Computed values

r2SCAN+U run on MnIrAsO6 (P-31c) finished: shear modulus of elasticity = 70.1 GPa, modulus of elasticity = 178 GPa, Poisson's ratio ν = 0.27, calculated density = 7.19 g/cm³, hydrostatic bulk modulus = 114 GPa, universal anisotropy factor AU = 0.84
r2SCAN meta-GGA run on SrMgSi (P63/mmc) finished: energy separation between the two highest valence bands = 0.00 eV
r2SCAN+rVV10 run on Ba6Bi2AsN (P21/c) finished: conduction-band effective mass = 0.34 m0
r2SCAN meta-GGA run on Y2AgAl (Pmma) finished: elastic constant C44 = 32.2 GPa, elastic constant C55 = 16.0 GPa, elastic constant C66 = 53.7 GPa
r2SCAN meta-GGA run on V2MoRu (P4/mmm) finished: V 3d partial density of states at the Fermi level per eV per V atom = 0.43, Mo 4d partial density of states at the Fermi level per eV per Mo atom = 0.19, Ru 4d partial density of states at the Fermi level per eV per Ru atom = 0.21
r2SCAN+rVV10 run on MgGeO3 (P21/m) finished: elastic constant C44 = 5.2 GPa, elastic constant C55 = 26.2 GPa, elastic constant C66 = 68.3 GPa, elastic constant C15 = 14.0 GPa, elastic constant C25 = 13.6 GPa, elastic constant C35 = -11.5 GPa
r2SCAN+rVV10 run on SnBiAs2 (R3m) finished: R(450 nm) = 60 %, R(550 nm) = 55 %, R(633 nm) = 55 %, R(650 nm) = 56 %
HSE06 hybrid DFT run on CsUSe2F (P21/m) finished: calculated Eg = 2.50 eV
r2SCAN meta-GGA run on TaNiPt2 (I4/mmm) finished: D(EF) with spin-orbit interaction = 0.40 per eV per atom, cohesive energy Ec including the spin-orbit interaction = 6.28 eV per atom
r2SCAN meta-GGA run on CaLaAuSi3 (Fmmm) finished: density of states at the Fermi level = 0.44 per eV per atom
r2SCAN meta-GGA run on Zr3Ru4P4 (Immm) finished: absorptive part of the interband relative permittivity at 0.5 eV = 52, absorptive part of the interband relative permittivity at 0.75 eV = 28, absorptive part of the interband relative permittivity at 1 eV = 25, absorptive part of the interband relative permittivity at 1.25 eV = 27, absorptive part of the interband relative permittivity at 1.5 eV = 25, absorptive part of the interband relative permittivity at 2 eV = 21
r2SCAN meta-GGA run on Y5S6 (C2/m) finished: NN Y–S separation = 2.74 Å